Task: estimate the DFT-LDA result for a Hf_V center in Ru2 V1 Zn1 (space group P4/mmm) (25% Hf doping).
Answer: mean density of states in a window of roughly ±0.4 eV centred on EF 0.756 states/eV per atom

Q: What does DFT (r2SCAN) give for the (010) surface of Mn2Co3Al (space group Cmmm) (5.9 Å film) (remark: doubtful)?
A: The specific surface energy is 2.69 J m-2.

Task: estimate the DFT (r2SCAN) result for a Tl_Hg center in cinnabar-type HgO (1/12 substitution) (remark: doubtful: it includes the strain energy of another functional's geometry).
Answer: energy of substitution -0.08 eV

Q: What does DFT (r2SCAN) give for a F_O center in Cl5 Cs2 Mo1 O1 (space group I4mm) (1/4 substitution)?
A: The a is 7.281 Å, the length of lattice vector c is 10.30 Å, the ⟨dNN⟩ at the dopant site is 1.926 Å and the relative change in volume per atom is 0.102 %.

Task: estimate the PET-MAD-S 1.6 (machine-learned potential) result for a V_F⁰ center (4-fold site) in Cd1 F6 K2 Na1 (space group I4/m) (30-atom simulation cell, with respect to the elemental phases).
Answer: formation enthalpy 0.87 eV

Task: estimate the optB88-vdW result for the (010) double perovskite La2CoPtO6 surface (t_film = 5.8 Å).
Answer: largest single-site spin moment (m_max) 1.865 Bohr magnetons

Q: What does DFT (r2SCAN) give for Cr3 Hf2 N7 Ti2 (space group R3m) (remark: doubtful)?
A: The heat of formation is -1.41 eV/atom.

Q: What does hybrid DFT (HSE06) give for Cu2 Hg1 S2 Se2 Sn1 (space group Fmm2)?
A: The theoretical VBM–CBM gap is 0.57 eV.